Relaxed structures from a DFT study of a free-standing (010) film of 6 cation layers cut from monoclinic (P21/c) HfO2; with 2 × (O replaced by NH) on each face per 26 Å² cell

They can include metastable forms, forms that only their symmetry keeps from distorting, and reference structures, such as a clean host or a free molecule. Many lattices were held, and may come from another functional. Learned potentials proposed many of the starting structures, and made any amorphous part.

A film (4 H, 12 Hf, 4 N and 20 O atoms), relaxed in r2SCAN+rVV10:
40
Lattice="5.0868 0 0 0.8486 5.1799 0 0 0 30.7" pbc="T T F"
H 2.861 4.792 7.008
H 3.27 0.612 7.212
N 2.586 0.053 7.725
O 5.468 2.537 7.971
Hf 1.386 1.317 9.177
Hf 4.514 3.83 9.155
N 5.925 5.151 9.826
O 2.955 2.563 9.903
O 3.404 5.144 10.506
O 5.506 2.621 10.624
Hf 4.003 1.188 11.408
Hf 1.887 3.96 11.448
O 0.605 0.593 12.373
O 3.196 2.702 12.581
O 3.112 0.174 13.012
O 0.86 3.343 13.116
Hf 1.71 1.558 13.85
Hf 4.321 3.761 14.277
O 5.05 1.81 14.904
O 2.718 2.76 15.294
O 2.294 0.17 15.409
O 5.474 4.4 15.799
Hf 3.897 1.171 16.425
Hf 2.134 4.148 16.853
O 0.436 0.753 17.587
O 3.537 2.764 17.69
O 2.772 0.113 18.121
O 1.029 3.182 18.329
Hf 1.462 1.37 19.255
Hf 4.428 3.778 19.295
O 5.082 0.031 20.079
O 2.98 2.554 20.197
O 3.379 5.153 20.8
N 5.501 2.561 20.877
Hf 4.09 1.24 21.547
Hf 1.81 3.907 21.525
O 5.894 5.128 22.731
N 3.009 2.641 22.977
H 3.691 3.199 23.494
H 2.433 2.198 23.692
